First-principles data

| formula | space group | theory | remark | result |
|---|---|---|---|---|
| STe4Zn5 | I-4 | r²SCAN | - | volume 26.5 Å^3/atom |
| Ge5Si5Sn6 | P3m1 | PET-OMat-S+D3(BJ) (machine-learned potential) | without LO-TO splitting | top zone-centre optical mode 426 cm⁻¹ |
| HfIr2Sc | P42/mmc | HSE06 | - | volume 17.1 Å^3/atom |
| BaSb | C2/m | SCAN+rVV10 | - | density of states within about 0.2 eV of the Fermi energy 0.160 states/eV per atom; mean magnitude of the group velocity on the Fermi surface 2.585 10⁵ m/s; total energy with respect to the P-62m structure 43.68 meV/atom |